Computed values

(213̄1) twin boundary in hcp Ru with Cr solute, substituting for Ru 0.9 Å from the boundary plane, one solute atom per 0.93 nm²; r2SCAN (remark: this method missed its lab check); segregation energy from a substitutional site in bulk Ru (negative if bound): -0.26 eV